Simulation summary

With r²SCAN+rVV10, we obtain for the (130) surface of Ba2La2Se5 [Cmcm] an ionization potential (IP) of 4.31 eV.

With r²SCAN+U, we obtain for the (10-1) surface of Na3TlFe2O6 [C2/m] an ionization potential (IP) of 4.53 eV.